DFT results

## α-cristobalite SiO₂(101) surface with 4.9 single silanol groups per nm², C atom (in C6H19GaHfN3O2; bonded to 3 H and N; one of 6 alike) of the adsorbed product of the step Ga-O-H* + Hf(NMe2)4 → Ga-O-Hf(NMe2)3* + HNMe2 (earlier: GaMe3 binds at O-H and loses Me as CH4, then H2O replaces the grafted group's Me with OH, releasing CH4 (twice)), areal coverage of 0.61 per square nanometer
r2SCAN ΔSCF on r2SCAN+rVV10 geometries results
remark: its lab check passed, but had no case like this; the product may have lower forms
C 1s BE (vs. E_vac of the adsorbate-free surface, one-point calibration to experiment): 291.19 eV

## Ru(0001) with a quarter monolayer of atomic oxygen adsorbed at hcp hollows in a (2×2) arrangement, C atom (in C2H5Zn; bonded to 3 H and C) of the adsorbed product of the step ZnEt2 → ZnEt* + Et*, areal coverage of 0.99 per square nanometer
PBEsol ΔSCF on r2SCAN+rVV10 geometries results
remark: its lab check passed, but had no case like this; the product may have lower forms; the hole is probably overscreened in this small cell
C 1s core-level binding energy relative to EF (calibrated against one experimental peak): 284.27 eV